Simulation summary

According to PET-OMat-S (machine-learned potential), Ga4PN3 in P-43m (remark: without LO-TO splitting) has a highest optical phonon frequency at Γ of 540 cm⁻¹. At the PET-MAD-S 1.6 (machine-learned potential) level, B3NPAs in P3m1 shows a formation energy from the elements of -0.1 eV per atom. According to PBEsol, WVO4 in Cmmm (-2% biaxial strain in the (001) plane) has an electronic density of states near the Fermi level (within about 0.2 eV) of 0.586 states/eV per atom. According to LDA, TiVO4 in Pc (+3.38% shear strain between [001] and [010]) has an electronic density of states near the Fermi level (within about 0.4 eV) of 0.415 states/eV per atom, a DOS spin polarization near E_F of 65.30 % and a maximum atom-resolved spin moment of 0.719 Bohr magnetons. At the HSE06@PBE level, corundum-type gallium oxide (-1% uniaxial strain along [0001]) shows a calculated min. direct gap of 4.593 eV. As measured, unstrained Ga2O3 (α (corundum), R-3c) has a smallest direct gap of 5.3 eV. According to LDA, a two-dimensional (2D) nanosheet of HfSSe (+0.8% uniaxial strain along a shortest lattice vector) has an a of 3.648 Å, a b of 6.245 Å, a mean NN distance of 2.545 Å, a z_max − z_min of the atomic positions of 3.178 Å, a smallest first-neighbour distance of selenium of 2.630 Å and a maximum distance from Se to its first-shell neighbors of 2.651 Å. According to revTPSS, NbMoN2 in P-3m1 (-1% uniaxial strain along [0001]) has an electronic density of states near the Fermi level (within about 0.2 eV) of 0.398 states/eV per atom. At the MACE-MPA-0+D3(BJ) (machine-learned potential) level, NaBiHf2O6 in P4mm shows a softest optical mode frequency at q = 0 (negative if unstable) of -40.21 cm⁻¹. At the PBE level, ZrW2N3 in I4/mmm shows an average volume per atom of 11 Å3/atom. At the optB88-vdW level, MgSn2CoO4 in Pm shows an electronic density of states near the Fermi level (within about 0.4 eV) of 0.348 states/eV per atom and a maximum atom-resolved spin moment of 2.173 Bohr magnetons. At the PBEsol level, HfSiCSn in P3m1 (on the lattice of GeSiCSn) shows an electronic density of states near the Fermi level (within about 0.2 eV) of 0.174 states/eV per atom and an avg. Fermi velocity v_F of 5.925 10⁵ m/s. At the r2SCAN level, HfCoNiSi2 in I-4m2 (remark: doubtful: it includes the strain energy of another functional's geometry) shows a formation energy from the elements of -0.7 eV per atom. According to PBE0@PBE, cassiterite (tin dioxide) (-3% uniaxial strain along [001]) has a calculated min. direct gap of 3.645 eV. Experimentally, unstrained SnO2 (P42/mnm) has a band gap of 3.6 eV (0 K). At the r2SCAN level, Sc3GaAlN5 in I4mm (+1.5% biaxial strain in the (001) plane) shows an average volume per atom of 11 Å3/atom. At the PET-MAD-S 1.6 (machine-learned potential) level, Pt2AuAg in P2/m shows a formation energy from the elements of 0.0 eV per atom. At the HSE06@PBE level, GeSiN2O in Cc shows a calculated electronic band gap of 5.6 eV.